Computed values

We ran PBEsol on CoAu(110) [P4/mmm, tetragonal] (9.8 Å film) (remark: doubtful: it includes the strain energy of another functional's geometry) and found that its surface energy is 1.7 J/m².